Calculated properties

CaIr3 [P3m1, #156] | r²SCAN | density 15.05 g/cm³ | energy above competing phases 41 meV/atom | cohesive energy 6.23 eV/atom | states at Fermi level 0.78 per eV per atom
alpha-niobium dioxide [I41/a, #88] | r²SCAN | density 5.88 g/cm³ | energy above competing phases -20 meV/atom | cohesive energy 6.83 eV/atom; vs measured: density 5.9 g/cm³ (single crystal, 293 K), cohesive energy 6.9272 eV per atom (tetragonal, 0 K)